DFT results

PBEsol ΔSCF on r2SCAN+rVV10 geometries predicts that a surface Al atom (bonded to 3 N, and to F of the adsorbate; 4.4 Å below the adsorbate-free surface's top heavy atom) beside reacted CF2 (split into C (on Al and N) and 2 × F (on Al)) on AlN(0001), with three F for every four top Al atoms (coverage 1.00 per nm²) (remark: its lab check passed, but had no case like this; the slab has an unscreened polarization field; the slab's own field lowers the top's lines by roughly 0.55 eV against the substrate's; its calibration, in a metal, may not carry over; other products may be lower) has a binding energy E_b of the aluminum 2p3/2 level with respect to the vacuum level of the surface without adsorbates (calibrated to one measured line) of 80.54 eV.

r2SCAN ΔSCF on r2SCAN+rVV10 geometries gives a surface Al atom (bonded to 3 O, and to Cl of the adsorbate; 0.2 Å below the adsorbate-free surface's top heavy atom) beside intact adsorbed SiMe3Cl on bare non-crystalline Al2O3 (surface coverage 0.90 nm⁻²) (remark: its lab check passed, but had no case like this; one small patch, and a learned potential made the glass; its calibration, in a metal, may not carry over; at best metastable, as a reacted form is lower) a binding energy E_b of the aluminum 2p3/2 level with respect to the vacuum level of the surface without adsorbates (calibrated to one measured line) of 79.61 eV.

PBEsol ΔSCF on r2SCAN+rVV10 geometries predicts that an Al atom (bonded to 2 C, and to N of the surface) of intact adsorbed AlMe3 on bare GaN(10-10) surface (surface coverage 1.01 nm⁻²) (remark: its lab check passed, but had no case like this; partly dissociated, with a bond stretched by over 18%; its calibration, in a metal, may not carry over; at best metastable, as a reacted form is lower) has a binding energy E_b of the aluminum 2p3/2 level with respect to the vacuum level of the surface without adsorbates (calibrated to one measured line) of 78.46 eV.

PBEsol ΔSCF on r2SCAN+rVV10 geometries gives an Al atom (in AlCl2; bonded to 2 Cl, and to Co of the surface) of reacted AlMeCl2 (split into AlCl2 (on Co) and CH3 (on Si)) on bare CoSi2(111), ending in a Si-Co-Si trilayer (coverage 0.91 per nm²) (remark: its lab check passed, but had no case like this; its calibration, in a metal, may not carry over; other products may be lower) a binding energy of the Al 2p3/2 photoemission line (zero at the Fermi level, calibrated using one measured line) of 73.50 eV.